First-principles data

## Pt5RhTi6 [#12]
r2SCAN results
absolute local spin moment on Ti including SOC: 0.56 Bohr magnetons

## NpUCsO6 [#74]
r²SCAN+U results
absolute local spin moment on Np including SOC: 1.69 Bohr magnetons

## Cu6MnCm4S10 [#2]
r2SCAN results
absolute local spin moment on Mn including SOC: 4.30 Bohr magnetons
Cm spin moment magnitude (with SOC): 6.53 Bohr magnetons

## NpHg2Cs2Se5 [#13]
r²SCAN+rVV10 results
absolute local spin moment on Np including SOC: 2.91 Bohr magnetons

## Rb2NpI4Cl2 [C2/m]
r²SCAN+U results
absolute local spin moment on Np including SOC: 2.79 Bohr magnetons

## TiVIr2 [Cmcm]
r2SCAN results
absolute local spin moment on V including SOC: 0.89 Bohr magnetons

## PtRaK2O4 [#119]
r2SCAN results
absolute local spin moment on Pt including SOC: 0.58 Bohr magnetons

## Np2O(PO4)2 [Cmce]
r²SCAN+U results
absolute local spin moment on Np including SOC: 2.35 Bohr magnetons

## NpO5P [#62]
r2SCAN results
absolute local spin moment on Np including SOC: 1.67 Bohr magnetons

## PtVHf2 [#123]
r2SCAN results
absolute local spin moment on V including SOC: 1.81 Bohr magnetons
total spin moment M_spin with spin–orbit coupling (SOC): 1.93 μB per formula unit

## 1212-type Cu2YBa2TlO7
r²SCAN+U results
absolute local spin moment on Cu including SOC: 0.58 Bohr magnetons

## Al7Cu16Yb6 [#225]
r2SCAN results
absolute local spin moment on Yb including SOC: 0.15 Bohr magnetons
total spin moment M_spin with spin–orbit coupling (SOC): 0.34 μB per formula unit

## Co2WTi3 [#123]
r2SCAN results
absolute local spin moment on Co including SOC: 1.35 Bohr magnetons
total spin moment M_spin with spin–orbit coupling (SOC): 1.36 μB per formula unit

## ReLi4O5 [#2]
r2SCAN results
absolute local spin moment on Re including SOC: 0.39 Bohr magnetons
total spin moment M_spin with spin–orbit coupling (SOC): 0.96 μB per formula unit

## NiIr7 [Fm-3m]
r2SCAN results
absolute local spin moment on Ni including SOC: 1.05 Bohr magnetons
total spin moment M_spin with spin–orbit coupling (SOC): 2.20 μB per formula unit

## UNpGa [P-1]
r2SCAN results
absolute local spin moment on Np including SOC: 2.00 Bohr magnetons

## Np2RbCl8 [#2]
r²SCAN+U results
absolute local spin moment on Np including SOC: 3.19 Bohr magnetons
total spin moment M_spin with spin–orbit coupling (SOC): 6.74 μB per formula unit

## GaRuCoTa [#216]
r2SCAN results
absolute local spin moment on Co including SOC: 1.38 Bohr magnetons
absolute local spin moment on Ru including SOC: 0.16 Bohr magnetons

## Sc2Co3Pt [R-3m]
r2SCAN results
absolute local spin moment on Sc including SOC: 0.35 Bohr magnetons
absolute local spin moment on Co including SOC: 1.67 Bohr magnetons
total spin moment M_spin with spin–orbit coupling (SOC): 3.41 μB per formula unit

## VNb3Ta4 [#123]
r2SCAN results
absolute local spin moment on V including SOC: 1.50 Bohr magnetons

## InUBr5 [C2/c]
r²SCAN+U results
absolute local spin moment on U including SOC: 1.82 Bohr magnetons

## L12 Pt3Ni [#221]
r2SCAN results
absolute local spin moment on Ni including SOC: 1.03 Bohr magnetons

## Al2MnI8 [#12]
r²SCAN+U+rVV10 results
absolute local spin moment on Mn including SOC: 4.62 Bohr magnetons

## SrPuO2(SeO3)2 [P-1]
r2SCAN results
absolute local spin moment on Pu including SOC: 1.52 Bohr magnetons
total spin moment M_spin with spin–orbit coupling (SOC): 1.87 μB per formula unit

## Pa3PtCs2O12 [#166]
r2SCAN results
absolute local spin moment on Pt including SOC: 0.67 Bohr magnetons

## Pt4NiFe4 [#139]
r2SCAN results
absolute local spin moment on Fe including SOC: 3.23 Bohr magnetons
absolute local spin moment on Ni including SOC: 0.87 Bohr magnetons
absolute local spin moment on Pt including SOC: 0.42 Bohr magnetons
total spin moment M_spin with spin–orbit coupling (SOC): 14.85 μB per formula unit

## Y3Rh2Ir [P4/mmm]
r2SCAN results
absolute local spin moment on Ir including SOC: 0.25 Bohr magnetons
total spin moment M_spin with spin–orbit coupling (SOC): 0.19 μB per formula unit

## V2AmCeO8 [#119]
r²SCAN+U results
absolute local spin moment on Ce including SOC: 0.86 Bohr magnetons
absolute local spin moment on Am including SOC: 5.31 Bohr magnetons
total spin moment M_spin with spin–orbit coupling (SOC): 6.82 μB per formula unit

## AmAgBaS3 [#12]
r²SCAN+rVV10 results
absolute local spin moment on Am including SOC: 5.66 Bohr magnetons
total spin moment M_spin with spin–orbit coupling (SOC): 5.84 μB per formula unit

## SrNiHf2N4 [Cmcm]
r2SCAN results
absolute local spin moment on Ni including SOC: 1.10 Bohr magnetons

## PuLiNaCl6 [#163]
r²SCAN+U results
absolute local spin moment on Pu including SOC: 3.68 Bohr magnetons
total spin moment M_spin with spin–orbit coupling (SOC): 3.86 μB per formula unit

## NpNaRbCl5 [#15]
r²SCAN+U results
absolute local spin moment on Np including SOC: 3.58 Bohr magnetons
total spin moment M_spin with spin–orbit coupling (SOC): 3.88 μB per formula unit